Relaxed structures from a DFT study of C on P's site at the Ga core of the Lomer edge dislocation in GaP (F-43m)

They can include metastable forms and reference structures, such as a clean host or a free molecule. Learned potentials proposed many of the starting structures, and made any amorphous part.

The defect in the dipole's cell (CGa280P279, charge -1), relaxed in r2SCAN:
560
Lattice="19.1433 -19.3605 -1.9294 19.1434 19.3605 1.9258 0 0 15.4207" pbc="T T T"
Ga 19.182 -17.299 -0.002
P 17.372 -15.87 -0.002
P 21.195 -15.921 -0.004
Ga 19.66 -11.774 -0.004
Ga 23.498 -11.812 -0.008
Ga 15.91 -11.671 -0.002
Ga 12.146 -11.507 -0.002
P 25.503 -10.474 -0.01
P 21.596 -10.391 -0.004
P 10.207 -10.255 -0.001
P 14.078 -10.262 -0.002
P 17.822 -10.338 -0.002
Ga 8.296 -6.411 -0.001
Ga 12.118 -6.41 -0.001
Ga 15.867 -6.307 -0.002
Ga 19.583 -6.216 -0.003
Ga 23.444 -6.211 -0.003
Ga 27.377 -6.134 -0.004
Ga 31.325 -6.134 -0.004
P 10.207 -5.157 -0.002
P 6.462 -5.02 -0.001
P 13.953 -5.02 -0.002
P 17.648 -4.831 -0.004
P 21.462 -4.825 -0.002
P 25.351 -4.773 -0.003
P 33.35 -4.773 -0.003
P 29.351 -4.661 -0.003
Ga 8.999 -1.179 0.001
Ga 11.415 -1.179 0.002
Ga 1.498 -0.704 -0.002
Ga 5.388 -0.746 -0.021
Ga 15.026 -0.745 -0.022
Ga 18.916 -0.704 -0.003
Ga 22.815 -0.668 -0.003
Ga 35.886 -0.667 -0.004
Ga 26.775 -0.577 -0.003
Ga 31.927 -0.577 -0.003
P 18.794 -18.647 1.925
Ga 21.402 -14.555 1.924
Ga 17.587 -14.508 1.925
P 23.41 -13.205 1.924
P 19.546 -13.141 1.925
P 15.838 -12.996 1.926
Ga 10.207 -8.963 1.926
Ga 14.068 -8.967 1.926
Ga 17.823 -8.997 1.925
Ga 21.597 -9 1.924
Ga 25.488 -9.041 1.919
P 8.273 -7.704 1.926
P 12.141 -7.704 1.926
P 15.947 -7.624 1.925
P 19.688 -7.589 1.924
P 23.532 -7.619 1.923
P 27.418 -7.572 1.923
Ga 10.207 -3.874 1.924
Ga 6.579 -3.71 1.927
Ga 13.835 -3.709 1.926
Ga 17.444 -3.466 1.919
Ga 21.273 -3.449 1.925
Ga 25.217 -3.375 1.925
Ga 33.485 -3.375 1.924
Ga 29.351 -3.229 1.925
P 8.451 -2.423 1.925
P 11.963 -2.423 1.926
P 4.939 -2.105 1.91
P 15.475 -2.104 1.909
P 19.272 -2.058 1.923
P 23.136 -2.032 1.925
P 35.565 -2.032 1.923
P 27.148 -1.93 1.925
P 31.554 -1.93 1.924
Ga 7.89 1.824 1.912
Ga 12.524 1.824 1.912
Ga 3.909 2.02 1.925
Ga 16.506 2.02 1.923
Ga 20.376 2.061 1.925
Ga 24.168 2.118 1.925
Ga 34.534 2.119 1.924
Ga 27.7 2.573 1.925
Ga 31.002 2.572 1.925
P 10.207 2.976 1.874
P 6.008 3.328 1.918
P 14.406 3.328 1.917
P 18.363 3.439 1.925
P 22.186 3.49 1.925
P 25.756 3.768 1.925
P 32.946 3.768 1.924
P 29.351 4.118 1.925
Ga 8.283 7.377 1.9
Ga 12.131 7.377 1.899
Ga 16.059 7.548 1.921
Ga 19.899 7.586 1.924
Ga 23.648 7.689 1.925
Ga 27.412 7.854 1.925
P 10.207 8.868 1.92
P 14.055 8.887 1.919
P 17.962 8.969 1.925
P 21.736 9.022 1.925
P 25.48 9.098 1.925
Ga 16.114 13.149 1.926
Ga 19.974 13.144 1.925
Ga 23.691 13.054 1.925
P 18.095 14.535 1.926
P 21.909 14.529 1.924
P 17.65 -4.831 3.848
P 7.43 0.519 3.85
P 12.984 0.52 3.849
Ga 10.207 4.437 3.821
Ga 6.156 4.704 3.847
Ga 14.258 4.704 3.846
P 8.25 5.96 3.849
P 12.164 5.96 3.848
Ga 10.207 10.311 3.849
Ga 14.07 10.32 3.848
Ga 22.113 15.894 3.847
Ga 19.176 -17.301 3.853
P 17.369 -15.869 3.853
P 21.189 -15.921 3.853
Ga 19.658 -11.773 3.853
Ga 23.495 -11.812 3.853
Ga 15.909 -11.67 3.854
Ga 12.146 -11.506 3.854
P 25.495 -10.465 3.853
P 21.594 -10.389 3.853
P 10.207 -10.254 3.854
P 14.078 -10.261 3.854
P 17.821 -10.337 3.854
Ga 8.295 -6.411 3.853
Ga 12.119 -6.41 3.853
Ga 15.87 -6.307 3.853
Ga 19.585 -6.217 3.851
Ga 23.448 -6.215 3.852
Ga 27.377 -6.136 3.852
Ga 31.324 -6.136 3.852
P 10.207 -5.157 3.851
P 6.459 -5.021 3.853
P 13.955 -5.021 3.853
P 21.466 -4.828 3.852
P 25.353 -4.775 3.852
P 33.349 -4.775 3.852
P 29.351 -4.662 3.852
Ga 8.996 -1.187 3.855
Ga 11.418 -1.187 3.855
Ga 5.336 -0.785 3.852
Ga 15.078 -0.784 3.85
Ga 1.481 -0.71 3.854
Ga 18.934 -0.709 3.853
Ga 22.822 -0.669 3.853
Ga 35.879 -0.669 3.852
Ga 26.778 -0.578 3.853
Ga 31.924 -0.578 3.852
P 3.527 0.67 3.853
P 16.887 0.67 3.851
P 20.763 0.714 3.853
P 24.652 0.784 3.853
P 34.05 0.784 3.851
P 28.23 1.291 3.852
P 30.471 1.291 3.852
Ga 18.156 4.806 3.852
Ga 21.971 4.852 3.853
Ga 25.658 5.092 3.853
Ga 33.044 5.092 3.852
Ga 29.351 5.366 3.852
P 16.147 6.155 3.852
P 20.012 6.219 3.853
P 23.72 6.364 3.853
P 27.417 6.571 3.853
P 31.284 6.571 3.852
Ga 17.961 10.36 3.852
Ga 21.735 10.364 3.852
Ga 25.49 10.394 3.852
P 16.025 11.741 3.852
P 23.611 11.736 3.852
P 12.14 11.789 3.852
P 19.87 11.771 3.852
Ga 18.284 15.911 3.853
P 20.285 17.302 3.851
P 18.794 -18.647 5.781
Ga 21.402 -14.555 5.782
Ga 17.587 -14.508 5.781
P 23.41 -13.205 5.782
P 19.546 -13.141 5.781
P 15.838 -12.996 5.782
Ga 10.207 -8.961 5.782
Ga 14.068 -8.965 5.782
Ga 17.823 -8.996 5.782
Ga 21.596 -8.999 5.781
Ga 25.488 -9.04 5.786
P 8.273 -7.702 5.782
P 12.141 -7.702 5.782
P 15.947 -7.624 5.782
P 19.687 -7.586 5.781
P 23.532 -7.618 5.782
P 27.418 -7.571 5.782
Ga 10.207 -3.88 5.782
Ga 6.578 -3.713 5.782
Ga 13.837 -3.713 5.781
Ga 17.456 -3.478 5.781
Ga 21.278 -3.451 5.78
Ga 25.218 -3.376 5.78
Ga 33.483 -3.376 5.78
Ga 29.351 -3.229 5.78
P 8.452 -2.428 5.782
P 11.961 -2.428 5.782
P 4.922 -2.123 5.782
P 15.492 -2.122 5.781
P 19.278 -2.062 5.781
P 23.139 -2.033 5.78
P 35.562 -2.033 5.779
P 27.149 -1.93 5.78
P 31.553 -1.93 5.779
Ga 7.865 1.829 5.782
Ga 12.549 1.829 5.782
Ga 3.894 2.012 5.783
Ga 16.521 2.012 5.781
Ga 20.382 2.06 5.781
Ga 24.171 2.118 5.781
Ga 34.531 2.118 5.779
Ga 27.7 2.573 5.78
Ga 31.001 2.572 5.78
P 10.207 2.985 5.782
P 5.993 3.329 5.782
P 14.421 3.329 5.782
P 18.369 3.44 5.781
P 22.189 3.491 5.781
P 25.756 3.769 5.78
P 32.945 3.769 5.78
P 29.351 4.119 5.78
Ga 8.272 7.4 5.782
Ga 12.142 7.399 5.782
Ga 16.063 7.548 5.782
Ga 19.9 7.587 5.781
Ga 23.649 7.69 5.781
Ga 27.412 7.854 5.78
P 10.207 8.874 5.782
P 14.063 8.895 5.782
P 17.964 8.97 5.782
P 21.737 9.023 5.781
P 25.48 9.1 5.781
Ga 16.11 13.145 5.781
Ga 19.973 13.143 5.779
Ga 23.688 13.053 5.78
P 18.092 14.533 5.78
P 21.907 14.529 5.776
Ga 19.182 -17.299 7.709
P 17.372 -15.87 7.709
P 21.195 -15.921 7.709
Ga 19.66 -11.774 7.71
Ga 23.498 -11.812 7.713
Ga 15.91 -11.67 7.709
Ga 12.147 -11.506 7.709
P 25.503 -10.473 7.715
P 21.595 -10.39 7.709
P 10.207 -10.255 7.709
P 14.078 -10.261 7.709
P 17.822 -10.338 7.709
Ga 8.296 -6.41 7.711
Ga 12.119 -6.41 7.71
Ga 15.869 -6.307 7.709
Ga 19.584 -6.216 7.71
Ga 23.445 -6.211 7.708
Ga 27.377 -6.134 7.709
Ga 31.325 -6.134 7.709
P 10.207 -5.157 7.712
P 6.46 -5.021 7.71
P 13.955 -5.021 7.71
P 17.649 -4.831 7.713
P 21.464 -4.825 7.709
P 25.352 -4.773 7.708
P 33.349 -4.773 7.708
P 29.351 -4.66 7.708
Ga 8.996 -1.187 7.709
Ga 11.418 -1.187 7.709
Ga 5.336 -0.785 7.713
Ga 15.078 -0.785 7.712
Ga 1.481 -0.71 7.71
Ga 18.934 -0.71 7.709
Ga 22.822 -0.669 7.708
Ga 35.879 -0.669 7.707
Ga 26.777 -0.578 7.708
Ga 31.924 -0.578 7.707
P 7.43 0.519 7.715
P 12.984 0.52 7.714
P 3.527 0.67 7.713
P 16.887 0.67 7.711
P 20.763 0.714 7.709
P 24.652 0.784 7.708
P 34.05 0.784 7.707
P 28.23 1.291 7.708
P 30.472 1.291 7.707
Ga 10.207 4.437 7.743
Ga 6.156 4.704 7.717
Ga 14.258 4.704 7.717
Ga 18.156 4.806 7.71
Ga 21.971 4.852 7.709
Ga 25.658 5.091 7.708
Ga 33.044 5.092 7.708
Ga 29.351 5.366 7.708
P 8.25 5.96 7.716
P 12.164 5.96 7.715
P 16.147 6.155 7.711
P 20.012 6.219 7.709
P 23.72 6.364 7.708
P 27.417 6.57 7.708
P 31.284 6.571 7.707
Ga 10.207 10.311 7.715
Ga 14.07 10.32 7.715
Ga 17.962 10.361 7.71
Ga 21.735 10.364 7.709
Ga 25.49 10.395 7.708
P 16.026 11.742 7.711
P 23.61 11.737 7.708
P 12.14 11.789 7.711
P 19.871 11.774 7.709
Ga 18.28 15.909 7.708
Ga 22.101 15.882 7.708
P 20.279 17.299 7.708
P 18.806 -18.645 9.637
Ga 21.409 -14.554 9.638
Ga 17.59 -14.508 9.636
P 23.415 -13.208 9.638
P 19.549 -13.143 9.637
P 15.839 -12.997 9.637
Ga 10.207 -8.962 9.637
Ga 14.068 -8.966 9.637
Ga 17.822 -8.996 9.637
Ga 21.596 -8.998 9.636
Ga 25.483 -9.034 9.637
P 8.273 -7.703 9.638
P 12.141 -7.703 9.637
P 15.946 -7.624 9.637
P 19.686 -7.588 9.637
P 23.529 -7.614 9.635
P 27.417 -7.569 9.636
Ga 10.207 -3.874 9.64
Ga 6.579 -3.709 9.637
Ga 13.835 -3.709 9.637
Ga 17.444 -3.466 9.642
Ga 21.273 -3.449 9.637
Ga 25.216 -3.374 9.636
Ga 33.486 -3.374 9.635
Ga 29.351 -3.228 9.636
P 8.451 -2.423 9.638
P 11.963 -2.423 9.638
P 19.272 -2.058 9.639
P 23.135 -2.032 9.637
P 35.566 -2.032 9.635
P 27.148 -1.93 9.636
P 31.554 -1.93 9.635
Ga 3.909 2.02 9.64
Ga 16.506 2.02 9.638
Ga 20.376 2.061 9.636
Ga 24.168 2.118 9.636
Ga 34.534 2.119 9.634
Ga 27.7 2.573 9.635
Ga 31.002 2.572 9.635
P 6.008 3.328 9.646
P 14.406 3.328 9.646
P 18.363 3.439 9.638
P 22.186 3.49 9.637
P 25.756 3.768 9.636
P 32.946 3.768 9.635
P 29.351 4.118 9.635
Ga 16.06 7.548 9.642
Ga 19.899 7.586 9.638
Ga 23.648 7.69 9.636
Ga 27.412 7.854 9.636
P 10.207 8.868 9.644
P 14.055 8.887 9.644
P 17.962 8.97 9.638
P 21.736 9.023 9.636
P 25.48 9.099 9.636
Ga 16.113 13.149 9.637
Ga 19.973 13.144 9.638
Ga 23.688 13.053 9.636
P 18.094 14.535 9.637
P 21.908 14.529 9.641
P 4.939 -2.105 9.655
P 15.475 -2.104 9.653
Ga 7.89 1.824 9.652
Ga 12.524 1.824 9.652
P 10.207 2.976 9.689
Ga 8.283 7.377 9.664
Ga 12.132 7.377 9.664
Ga 19.2 -17.297 11.564
P 17.383 -15.871 11.563
P 21.226 -15.926 11.563
Ga 19.658 -11.773 11.564
Ga 23.495 -11.81 11.563
Ga 15.909 -11.671 11.564
Ga 12.146 -11.507 11.564
P 25.493 -10.462 11.563
P 21.593 -10.389 11.563
P 10.207 -10.255 11.565
P 14.078 -10.261 11.564
P 17.821 -10.338 11.564
Ga 8.296 -6.411 11.565
Ga 12.118 -6.41 11.564
Ga 15.867 -6.306 11.564
Ga 19.583 -6.216 11.564
Ga 23.444 -6.21 11.563
Ga 27.376 -6.133 11.563
Ga 31.326 -6.133 11.563
P 10.207 -5.157 11.566
P 6.462 -5.02 11.565
P 13.953 -5.02 11.565
P 17.648 -4.831 11.566
P 21.462 -4.825 11.564
P 25.351 -4.772 11.563
P 33.351 -4.773 11.563
P 29.351 -4.66 11.563
Ga 8.999 -1.179 11.562
Ga 11.415 -1.179 11.562
Ga 1.498 -0.704 11.567
Ga 5.388 -0.746 11.585
Ga 15.026 -0.745 11.584
Ga 18.916 -0.704 11.566
Ga 22.815 -0.667 11.564
Ga 35.886 -0.667 11.563
Ga 26.775 -0.577 11.563
Ga 31.927 -0.577 11.563
P 7.504 0.584 11.624
P 12.91 0.585 11.624
P 3.552 0.678 11.571
P 16.861 0.678 11.569
P 20.751 0.716 11.565
P 24.647 0.784 11.564
P 34.055 0.785 11.562
P 28.23 1.291 11.563
P 30.472 1.291 11.563
Ga 6.172 4.71 11.587
Ga 14.242 4.71 11.586
Ga 18.149 4.807 11.567
Ga 21.968 4.852 11.564
Ga 25.657 5.091 11.563
Ga 33.045 5.091 11.563
Ga 29.351 5.366 11.563
P 8.277 5.926 11.591
P 12.138 5.926 11.591
P 16.143 6.152 11.567
P 20.009 6.217 11.565
P 23.719 6.363 11.563
P 27.417 6.57 11.563
P 31.285 6.57 11.563
Ga 10.207 10.312 11.571
Ga 14.075 10.326 11.566
Ga 17.962 10.361 11.565
Ga 21.736 10.364 11.564
Ga 25.49 10.394 11.563
P 16.029 11.746 11.564
P 23.611 11.736 11.564
P 12.141 11.791 11.566
P 19.871 11.773 11.565
Ga 18.285 15.912 11.565
Ga 22.113 15.894 11.57
P 20.286 17.302 11.566
Ga 10.207 4.265 11.795
P 18.806 -18.645 13.49
Ga 21.409 -14.554 13.488
Ga 17.59 -14.508 13.491
P 23.415 -13.208 13.488
P 19.549 -13.143 13.49
P 15.839 -12.997 13.491
Ga 10.207 -8.962 13.492
Ga 14.067 -8.966 13.492
Ga 17.822 -8.996 13.491
Ga 21.595 -8.999 13.49
Ga 25.483 -9.034 13.489
P 8.273 -7.703 13.492
P 12.141 -7.703 13.492
P 15.946 -7.624 13.492
P 19.686 -7.588 13.491
P 23.529 -7.615 13.491
P 27.417 -7.569 13.49
Ga 10.207 -3.874 13.492
Ga 6.584 -3.709 13.492
Ga 13.83 -3.709 13.492
Ga 17.444 -3.467 13.491
Ga 21.271 -3.448 13.491
Ga 25.215 -3.374 13.491
Ga 33.487 -3.374 13.49
Ga 29.351 -3.228 13.49
P 8.454 -2.421 13.492
P 11.96 -2.422 13.492
P 4.94 -2.108 13.493
P 15.474 -2.107 13.491
P 19.269 -2.057 13.491
P 23.134 -2.031 13.491
P 35.567 -2.031 13.49
P 27.147 -1.929 13.491
P 31.555 -1.929 13.49
Ga 3.966 2.029 13.493
Ga 8.243 2.002 13.492
Ga 12.171 2.002 13.492
Ga 16.448 2.029 13.491
Ga 20.358 2.064 13.491
Ga 24.162 2.119 13.491
Ga 34.54 2.119 13.489
Ga 27.698 2.573 13.49
Ga 31.003 2.573 13.49
C 10.207 3.068 13.491
P 6.105 3.306 13.492
P 14.308 3.305 13.492
P 18.331 3.434 13.492
P 22.175 3.489 13.491
P 25.752 3.767 13.491
P 32.949 3.767 13.49
P 29.351 4.118 13.49
Ga 8.263 7.389 13.492
Ga 12.152 7.389 13.492
Ga 16.063 7.55 13.492
Ga 19.9 7.587 13.491
Ga 23.649 7.69 13.491
Ga 27.412 7.854 13.49
P 10.207 8.867 13.492
P 14.064 8.899 13.492
P 17.965 8.971 13.492
P 21.737 9.023 13.491
P 25.48 9.099 13.491
Ga 16.114 13.15 13.492
Ga 19.974 13.144 13.492
Ga 23.691 13.054 13.491
P 18.096 14.536 13.492
P 21.91 14.529 13.493
Ga 10.207 4.265 15.188
P 7.504 0.585 15.361
P 12.91 0.585 15.36
P 3.552 0.678 15.415
P 16.862 0.678 15.414
P 20.751 0.715 15.417
P 24.647 0.784 15.418
P 34.055 0.785 15.417
P 28.23 1.291 15.418
P 30.472 1.291 15.418
Ga 6.172 4.71 15.398
Ga 14.242 4.71 15.397
Ga 18.149 4.807 15.416
Ga 21.968 4.852 15.418
Ga 25.657 5.091 15.418
Ga 33.045 5.091 15.417
Ga 29.351 5.366 15.418
P 8.277 5.926 15.394
P 12.137 5.926 15.394
P 16.142 6.152 15.417
P 20.009 6.217 15.418
P 23.719 6.363 15.418
P 27.417 6.57 15.418
P 31.285 6.57 15.417
Ga 10.207 10.312 15.414
Ga 14.075 10.326 15.418
Ga 17.963 10.361 15.419
Ga 21.736 10.364 15.418
Ga 25.491 10.394 15.418
P 16.029 11.745 15.42
P 23.612 11.736 15.418
P 12.141 11.791 15.419
P 19.871 11.772 15.419
Ga 18.287 15.913 15.419
Ga 22.113 15.893 15.419
P 20.288 17.304 15.419
